crystal, symmetry, case, theory, remark, result
La₂Cu₂AlInGa₄, Pmm2, (100) plane strained biaxially by +0.75%, mBEEF, doubtful: the cell isn't fully relaxed, volume 19.9 A^3/atom
Sr₂RhAl, R3m, -, AM05, doubtful: it includes the strain energy of another functional's geometry, heat of formation -0.35 eV per atom
Mg₄IrPtAl₂, P-6m2, (0001) plane strained biaxially by -1%, r²SCAN, -, electronic density of states near the Fermi level (within about 0.2 eV) 0.385 states/eV per atom; elastic strain energy 2.835 meV per atom; half-trace of the in-plane stress tensor (compression negative) -2.694 GPa
HfZrTi₂V₂Ru₂, P-4m2, -, GGA-PBEsol, not the ground state, net magnetization 0.54 μB/atom